| formula | functional | Sn-N distance to the leaving ligand in the reactant [Å] | total Wiberg-Mayer bond order to the leaving ligand | relaxed force constant of the bond that breaks [N/m] | Bader charge on the leaving ligand in the reactant [e] | electronic dissociation energy to unrelaxed fragments [kJ/mol] |
|---|---|---|---|---|---|---|
| gas-phase reaction SnMe2(NMe2)2 → SnMe2(NMe2) + NMe2 | PBE0-D3(BJ) | 2.043 | 0.76 | 246 | -0.57 | 258 |